Task: estimate the HSE06 on r²SCAN geometries result for an O atom (bonded to 2 In and 1 Zn; 3.64 Å from the defect) at an O vacancy (charge 0; the missing O was bonded to 1 In and 2 Zn; nearest metals Zn at 1.6 Å, In at 1.8 Å, Zn at 2.1 Å, Zn at 3.8 Å and In at 4.0 Å) in amorphous InGaZnO4 of low density (5.24 g/cm³) (remark: such values missed their lab check; a learned potential made the glass).
Answer: C_Q(¹⁷O) 2.35 MHz